Computed values

We ran transition-state theory on HSE06-D3(BJ)//r2SCAN+rVV10 on the reaction MoCl5 → MoCl4* + Cl* at a full inhibitor layer of acetic acid (bound by AcOH + OH* → C2H3O2* + H2O; 6.7 per nm²) on amorphous HfO₂ with 6.7 OH/nm² (1.19 nm² cell, gas at 10 Pa) (remark: not checked against measurements; from a constrained structure, not a true saddle; one patch of a glass that a learned potential made; the final products' energy is unknown; with estimated vibrations) and found that its log10(r_net / s⁻¹) per site at 250 °C, competing reactions neglected is -40.5, its log10(r_net / s⁻¹) per site at 400 °C, competing reactions neglected is -31.9 and its log10(r_net / s⁻¹) per site at 550 °C, competing reactions neglected is -26.4. We ran transition-state theory on optB88-vdW//r2SCAN+rVV10 on the reaction MeSO3H → O3SMe* + H* (by O-H scission, opening one of the surface's Si-O bonds; MeSO3H = methanesulfonic acid) on amorphous SiO₂ with 4.1 OH/nm² (1.45 nm² cell, gas at 10 Pa) (remark: r2SCAN+rVV10 missed its lab check on sticking probabilities; a lower path may exist; one patch of a glass that a learned potential made; the product can fall back, so it assumes a further step that takes 1 s; the slab has a lower form; with estimated vibrations) and found that its log10(r_net / s⁻¹) per site at 150 °C, competing reactions neglected is -4.5, its log10(r_net / s⁻¹) per site at 250 °C, competing reactions neglected is -4.3, its log10(r_net / s⁻¹) per site at 350 °C, competing reactions neglected is -6.2 and its log10(r_net / s⁻¹) per site at 450 °C, competing reactions neglected is -7.6. When the reaction HfI4 → HfI3* + I* on amorphous Al₂O₃ with 7.2 OH/nm² (1.11 nm² cell, gas at 10 Pa) is calculated with transition-state theory on rev-vdW-DF2//r2SCAN+rVV10 (remark: this method missed its lab check on sticking probabilities; includes a surface proton's move; one patch of a glass that a learned potential made; other bonds change too; the product can fall back, so it assumes a further step that takes 1 s; the slab has a lower form), the log10(r_net / s⁻¹) per site at 150 °C, competing reactions neglected is -2.0, the log10(r_net / s⁻¹) per site at 250 °C, competing reactions neglected is -1.7, the log10(r_net / s⁻¹) per site at 350 °C, competing reactions neglected is -1.7 and the log10(r_net / s⁻¹) per site at 450 °C, competing reactions neglected is -3.3. We ran transition-state theory on r2SCAN+rVV10 on the reaction SiH3(nBu) → C4H11Si* + H* (by C-H scission; SiH3(nBu) = butylsilane) on bare W(110) slab (1.13 nm² cell, gas at 10 Pa) (remark: this method missed its lab check on sticking probabilities; a lower path may exist; assumes that the H is carried off; with estimated vibrations) and found that its log10(r_net / s⁻¹) per site at 150 °C, competing reactions neglected is 4.0, its log10(r_net / s⁻¹) per site at 250 °C, competing reactions neglected is 4.4, its log10(r_net / s⁻¹) per site at 350 °C, competing reactions neglected is 4.4 and its log10(r_net / s⁻¹) per site at 450 °C, competing reactions neglected is 4.3. We ran transition-state theory on rev-vdW-DF2//r2SCAN+rVV10 on the reaction [C4H7O2]* + HfCp(NMe2)3 → NMe2* + [C4H7O2]Hf(C5H5)(NMe2)2 (HfCp(NMe2)3 = (cyclopentadienyl)tris(dimethylamido)hafnium) at a full inhibitor layer of butanoic acid (bound by nPrCOOH + NH2* → C4H7O2* + NH3; 4.3 per nm²) on amorphous Si₃N₄ with surface densities of 4.3 NH₂ and 4.3 NH per nm² (1.16 nm² cell, gas at 10 Pa) (remark: not checked against measurements; from a constrained structure, not a true saddle; its edge-sharing tetrahedra may be unusually reactive; one patch of a glass that a learned potential made; the final products' energy is unknown; the slab has a lower form; with estimated vibrations) and found that its log10(r_net / s⁻¹) per site at 150 °C, competing reactions neglected is -77.6, its log10(r_net / s⁻¹) per site at 250 °C, competing reactions neglected is -63.6 and its log10(r_net / s⁻¹) per site at 350 °C, competing reactions neglected is -54.1. We ran transition-state theory on optB88-vdW//r2SCAN+rVV10 on the reaction [C2H3O2]* + Ru(cymene)(chd) → [C2H3O2]Ru(cymene)* + chd (Ru(cymene)(chd) = (1,3-cyclohexadiene)(p-cymene)ruthenium) at a full inhibitor layer of acetic acid (bound by AcOH → C2H3O2* + ½ H2; 7.6 per nm²) on bare Ru(0001) slab (1.57 nm² cell, gas at 10 Pa) (remark: not checked against measurements; a spectator ligand has slipped on or left its metal; from a constrained structure, not a true saddle; the constraint may raise the top; with estimated vibrations) and found that its log10(r_net / s⁻¹) per site at 150 °C, competing reactions neglected is -31.3, its log10(r_net / s⁻¹) per site at 250 °C, competing reactions neglected is -25.3 and its log10(r_net / s⁻¹) per site at 350 °C, competing reactions neglected is -21.3. When the reaction [C6H6N]* + Hf(OtBu)4 → OtBu* + [C6H6N]Hf(OtBu)3 (Hf(OtBu)4 = tetrakis(tert-butoxo)hafnium) at a full inhibitor layer of aniline (bound by aniline → C6H6N* + ½ H2; 5.4 per nm²), less one molecule per cell, on bare Cu(111) slab (1.48 nm² cell, gas at 10 Pa) is calculated with transition-state theory on r2SCAN+rVV10 (remark: not checked against measurements; a higher saddle may lie on the way; a surface atom is drawn up, over an unknown barrier; an inhibitor lifts off the surface, over an unknown barrier; an unconfirmed saddle; with estimated vibrations), the log10(r_net / s⁻¹) per site at 150 °C, competing reactions neglected is -31.5, the log10(r_net / s⁻¹) per site at 250 °C, competing reactions neglected is -26.3 and the log10(r_net / s⁻¹) per site at 350 °C, competing reactions neglected is -22.8.